Within DFT-r2SCAN, CaF12Fr2Zn3 (R-3m) is found to have a sizes of spin moments (with spin-orbit coupling, Zn) of 0.23 μB and a net spin moment (with spin-orbit coupling) of 1.99 μB per formula unit.
Within DFT-r2SCAN, MnIr3 (Cmmm) is found to have a sizes of spin moments (with spin-orbit coupling, Mn) of 3.60 μB.
CoS3TlV (P21/m) was studied in DFT-r2SCAN, where its sizes of spin moments (with spin-orbit coupling, Co) equals 1.92 μB and its sizes of spin moments (with spin-orbit coupling, V) equals 1.57 μB.
CoMn3W2 (R-3m) was studied in DFT-r2SCAN, where its sizes of spin moments (with spin-orbit coupling, Co) equals 0.57 μB and its net spin moment (with spin-orbit coupling) equals 2.15 μB per formula unit.
As2PdU (P4/nmm) was studied in DFT-r2SCAN, where its sizes of spin moments (with spin-orbit coupling, U) equals 1.72 μB, its sizes of spin moments (with spin-orbit coupling, Pd) equals 0.23 μB and its net spin moment (with spin-orbit coupling) equals 1.47 μB per formula unit.
Al6B8O24YYb (R32) was studied in DFT-r2SCAN, where its sizes of spin moments (with spin-orbit coupling, Yb) equals 0.86 μB and its net spin moment (with spin-orbit coupling) equals 0.91 μB per formula unit.
Within r²SCAN+rVV10, Cl6Cs3Sn (P21/c) is found to have a sizes of spin moments (with spin-orbit coupling, Sn) of 0.26 μB.
K2S4UY (P2/m) was studied in r²SCAN+rVV10, where its sizes of spin moments (with spin-orbit coupling, U) equals 2.35 μB and its net spin moment (with spin-orbit coupling) equals 2.88 μB per formula unit.
Within DFT-r2SCAN, Cr5Ir (Cmmm) is found to have a sizes of spin moments (with spin-orbit coupling, Cr) of 2.62 μB, a sizes of spin moments (with spin-orbit coupling, Ir) of 0.16 μB and a net spin moment (with spin-orbit coupling) of 3.06 μB per formula unit.
Within DFT-r2SCAN, Mn3NiIr12 (P4/mmm) is found to have a sizes of spin moments (with spin-orbit coupling, Mn) of 3.37 μB, a sizes of spin moments (with spin-orbit coupling, Ni) of 0.86 μB and a net spin moment (with spin-orbit coupling) of 0.61 μB per formula unit.
Fe4K7Te8 (Cc) was studied in r²SCAN+rVV10, where its sizes of spin moments (with spin-orbit coupling, Fe) equals 3.23 μB and its net spin moment (with spin-orbit coupling) equals 7.00 μB per formula unit.
Within r²SCAN+U+rVV10, Br2Co5O12Te4 (C2/c) is found to have a sizes of spin moments (with spin-orbit coupling, Co) of 2.57 μB.
Within DFT-r2SCAN, AuCoPd2 (R-3m) is found to have a sizes of spin moments (with spin-orbit coupling, Co) of 2.26 μB, a sizes of spin moments (with spin-orbit coupling, Pd) of 0.24 μB and a net spin moment (with spin-orbit coupling) of 2.61 μB per formula unit.
Within r²SCAN+rVV10, K4Sc3Te8U (R-3m) is found to have a sizes of spin moments (with spin-orbit coupling, U) of 2.57 μB and a net spin moment (with spin-orbit coupling) of 2.88 μB per formula unit.
K2LiO6Pt2 (C2/m) was studied in DFT-r2SCAN, where its sizes of spin moments (with spin-orbit coupling, Pt) equals 0.00 μB and its net spin moment (with spin-orbit coupling) equals 0.00 μB per formula unit.
Within DFT-r2SCAN, F12OsRb6 (R-3) is found to have a sizes of spin moments (with spin-orbit coupling, Os) of 1.38 μB, a sizes of spin moments (with spin-orbit coupling, F) of 0.14 μB and a net spin moment (with spin-orbit coupling) of 1.91 μB per formula unit.